Computed values

Q: What does DFT-LDA give for a thin (10-10)-oriented layer of indium nitride (InN) (~12 Å thick, outermost In replaced by Ga)?
A: The ionization potential is 5.84 eV.

Task: estimate the GGA-PBEsol result for Ag3Li (Pm-3m, no. 221).
Answer: volume per atom 15.9 Å3/atom

In the lab, undoped BN (zincblende, F-43m) shows a band gap of 6.4 eV (300 K, indirect).
Task: estimate the r²SCAN result for Al substituting for B in BN (F-43m) (1 in 27).
Answer: calculated largest spacing between adjacent energy levels near the Fermi level 4.835 eV and calculated energy separation between the highest filled and lowest empty states 4.835 eV

Task: estimate the vdW-DF-C09 result for a 2D slab of Br2LaZr (R3m, no. 160) (2 ML) (remark: doubtful).
Answer: work function 4.24 eV

Task: estimate the PBE+D3(BJ) result for neutral antisite Te on the In sublattice in Ga3InSe3Te (P3m1, no. 156) (biaxially strained by -0.75% in the (0001) plane (ordered-cell indices), supercell of 32 atoms, chemical potentials of the pure elements).
Answer: E_f 2.15 eV

Q: What does GGA-PBEsol give for CdTe2Zn(11-20) surface (R3m, no. 160) (t_film = 4.4 Å)?
A: The ionization potential is 5.40 eV.

Task: estimate the WC result for KNaTe (Pnma, no. 62).
Answer: calculated largest spacing between adjacent energy levels near the Fermi level 1.996 eV and calculated energy separation between the highest filled and lowest empty states 1.996 eV

Experimentally, NaCl (Fm-3m) has an electron affinity of 0.5 eV (single crystal, from Ag vacuum threshold minus Ag contact barrier, internal photoemission threshold).
Q: What does HSE06@PBE give for rock-salt sodium chloride(110) surface (t_film = 6.0 Å)?
A: The E_vac − E_CBM is 1.83 eV.